Simulation summary

compound, space group, case, measured, theory, remark, net spin moment [μB/atom]
CuF2 (copper difluoride), Pa-3, -, -, DFT (r2SCAN), -, 0.33
TiMnIrRu, P4/nmm, -, -, DFT-PBEsol, -, 1.00
HfFeBC, P4/nmm, under biaxial strain of +4.5% in the (001) plane, -, DFT (LDA), not the ground state, 0.29
L12 FePt3, Pm-3m, at 10 GPa, "FePt3 (disordered, Fm-3m) at ambient pressure: saturation moment per atom 1 μB (disordered by plastic deformation, 24.9 at.% Fe)", MVS, not the ground state, 1.26